Computed values

| Compound | Space group | System | Functional | Remark | Result |
|---|---|---|---|---|---|
| Ta3W | No. 166 | - | HSE12 | - | density of electronic states g(E) within roughly 0.4 eV on either side of the Fermi level 0.816 states/eV per atom |
| InCrS3 | - | nanosheet | r²SCAN | - | conduction band minimum below the vacuum level 4.97 eV |
| InGaAs2 | No. 115 | v_Ga^{0} defect, supercell size: 32 atoms, reference: pure elements | DFT-LDA | doubtful: it includes the strain energy of another functional's geometry | E_f 3.32 eV |
| breyite (monocalcium silicate) | - | Pb_Si defect (site 2 of 3), 1/6 substitution | r²SCAN | doubtful: two programs disagree under PBEsol | substitution energy 7.95 eV |